Simulation summary

Q: What does HSE06 ΔSCF on r2SCAN geometries give for the O atom (of those within 4 Å) whose 1s level changes most at an O vacancy (charge +2) in a-InGaZnO4 model prepared by cooling at 3 K/ps (remark: not checked against measurements; a learned potential made the glass; some sites aren't minima in HSE06; some sites include a lasting rearrangement of the glass)?
A: The O 1s binding energy shift scatter (1σ, 28 sites) is 0.35 eV.